formula	space group	case	functional	defect formation energy [eV]
Ca5Mg	P-6m2	neutral point defect Mg_Ca (site 2 of 3), 24-atom cell, Mg-rich	r²SCAN+D3(BJ)	0.0